Calculated properties

| Crystal | Space group | Case | Functional | Remark | Formation energy with the Fermi level at midgap [eV] |
|---|---|---|---|---|---|
| AgCu2Se4Ta | #111 | vacancy on the Se sublattice (V_{Se}), at the allowed chemical potentials that minimize its formation energy | r2SCAN+rVV10 with HSE06 band edges | - | 3.00 |
| Ba5Re3O15Cl | P63cm | interstitial Cl, in the growth that favours it most | r2SCAN with HSE06 band edges | - | 2.52 |
| Ba2NdO6Sb | #148 | Nd-site Zr (Zr_{Nd}), at the allowed chemical potentials that minimize its formation energy | r2SCAN with HSE06 band edges | further charges may be stable | 0.00 |
| HfRu2Si | #225 | Si-site Ga (Ga_{Si}), at the allowed chemical potentials that minimize its formation energy | r2SCAN with HSE06 band edges | Its formation energy is below zero at every Fermi level, so either the crystal takes up this defect in bulk, or a competing phase that would limit it isn't listed | -1.07 |
| Cd3TeS2 | Fdd2 | interstitial S, in the growth that favours it most | r2SCAN+rVV10 with HSE06 band edges | - | 1.55 |
| Cl3NbSe | #13 | vacancy on the Se sublattice (V_{Se}), at the allowed chemical potentials that minimize its formation energy | r2SCAN+rVV10 with HSE06 band edges | - | 0.62 |
| N3TaZn2 | #36 | Zn-site Fe (Fe_{Zn}), chemical potentials set by the host's decomposition products | r2SCAN with HSE06 band edges | - | 0.68 |
| 24R-CSi | - | Si-site P (P_{Si}), 3a site, fractional coordinates 0, 0, 0.46, growth limit where the defect forms most readily | r2SCAN with HSE06 band edges | - | -0.10 |
| Cu2O | #224 | O-site N (N_{O}), at the allowed chemical potentials that minimize its formation energy | r2SCAN with HSE06 band edges | - | 2.20 |
| As3Ge2Si | #12 | vacancy on the As sublattice (V_{As}), 4i site at (0.34, 0, 0.95), under the growth conditions most favorable for the defect | r2SCAN+rVV10 with HSE06 band edges | - | 2.11 |
| Al2Se3 | #9 | native Al interstitial (Al_{i}), at the allowed chemical potentials that minimize its formation energy | r2SCAN with HSE06 band edges | further charges may be stable | 1.98 |
| SrZr(PO4)2 | P-1 | interstitial Sr, in the growth that favours it most | r2SCAN with HSE06 band edges | further charges may be stable | 1.52 |